r2SCAN+rVV10 predicts that C24H16Cd2N14O6 in P-1 has an elastic stiffness constant C$_{44}$ of 5.2 GPa, an elastic stiffness constant C$_{55}$ of 3.9 GPa, an elastic stiffness constant C$_{66}$ of 5.3 GPa, an elastic stiffness constant C$_{14}$ of 0.2 GPa, an elastic stiffness constant C$_{15}$ of -1.7 GPa and an elastic stiffness constant C$_{16}$ of -1.2 GPa. r2SCAN+rVV10 gives PuBr3-type neodymium bromide an elastic stiffness constant C$_{11}$ of 72.0 GPa, an elastic stiffness constant C$_{12}$ of 15.8 GPa, an elastic stiffness constant C$_{13}$ of 27.4 GPa, an elastic stiffness constant C$_{22}$ of 25.3 GPa, an elastic stiffness constant C$_{23}$ of 9.7 GPa and an elastic stiffness constant C$_{33}$ of 72.6 GPa. r2SCAN gives Ti$_{6}$MoZn$_{5}$ in Cmmm, orthorhombic an elastic stiffness constant C$_{11}$ of 241 GPa, an elastic stiffness constant C$_{12}$ of 40.8 GPa, an elastic stiffness constant C$_{13}$ of 115 GPa, an elastic stiffness constant C$_{22}$ of 241 GPa, an elastic stiffness constant C$_{23}$ of 113 GPa and an elastic stiffness constant C$_{33}$ of 168 GPa. r2SCAN gives Hf3ZrN in Cm an elastic stiffness constant C$_{11}$ of 264 GPa, an elastic stiffness constant C$_{12}$ of 92.4 GPa, an elastic stiffness constant C$_{13}$ of 66.1 GPa, an elastic stiffness constant C$_{22}$ of 234 GPa, an elastic stiffness constant C$_{23}$ of 94.5 GPa and an elastic stiffness constant C$_{33}$ of 230 GPa. r2SCAN+rVV10 predicts that Ge8Se7S in P-1 has an elastic stiffness constant C$_{45}$ of 0.2 GPa, an elastic stiffness constant C$_{46}$ of 0.1 GPa and an elastic stiffness constant C$_{56}$ of 0.1 GPa. r2SCAN+rVV10 predicts that C$_{4}$H$_{17}$N$_{2}$O$_{12}$P$_{3}$Zn$_{2}$ in Pc, monoclinic has an elastic stiffness constant C$_{44}$ of 14.1 GPa, an elastic stiffness constant C$_{55}$ of 21.8 GPa, an elastic stiffness constant C$_{66}$ of 14.8 GPa, an elastic stiffness constant C$_{15}$ of 18.8 GPa, an elastic stiffness constant C$_{25}$ of 5.6 GPa and an elastic stiffness constant C$_{35}$ of 9.9 GPa. r2SCAN gives Ba$_{5}$Ga$_{5}$As in P$\bar{6}$m2, hexagonal an elastic stiffness constant C$_{11}$ of 65.9 GPa, an elastic stiffness constant C$_{12}$ of 18.9 GPa, an elastic stiffness constant C$_{13}$ of 16.4 GPa, an elastic stiffness constant C$_{33}$ of 74.4 GPa and an elastic stiffness constant C$_{44}$ of 18.5 GPa. r2SCAN predicts that Ba$_{2}$Pd$_{2}$Al in Fdd2, orthorhombic has an elastic stiffness constant C$_{11}$ of 47.6 GPa, an elastic stiffness constant C$_{12}$ of 44.2 GPa, an elastic stiffness constant C$_{13}$ of 27.2 GPa, an elastic stiffness constant C$_{22}$ of 74.5 GPa, an elastic stiffness constant C$_{23}$ of 34.9 GPa and an elastic stiffness constant C$_{33}$ of 65.5 GPa.